First-principles data

DFT (r2SCAN) run on Zr30BeIn4CBi18 [P-31m] finished: enthalpy of formation = -0.5 eV/atom
r2SCAN+rVV10 run on HfGeSe3 [R-3] finished: cell volume per atom = 25 Å^3/atom
DFT (r2SCAN) run on AlGeVO5 [Pnma] finished: bulk modulus B = 160 GPa
DFT (r2SCAN) run on Rh3PdBe3 [I4mm] finished: cell volume per atom = 11 Å^3/atom
r2SCAN+rVV10 run on KBa4GaAs2Te3 [P2_1/c] finished: cell volume per atom = 39 Å^3/atom
DFT (r2SCAN) run on WCo6Pt [Amm2] finished: calculated density = 12.83 g cm⁻³, formation energy with respect to competing phases = 185 meV atom⁻¹, crystal binding energy relative to isolated atoms = 5.13 eV/atom, N(EF) = 0.86 per eV per atom
r2SCAN+rVV10 run on K2CuAlF6 [I4/mmm] finished: calculated density = 3.59 g cm⁻³, crystal binding energy relative to isolated atoms = 4.57 eV/atom
DFT (r2SCAN) run on Na4YSb3Te8 [P4_332] finished: total magnetic moment per atom = 0.0 Bohr magnetons per atom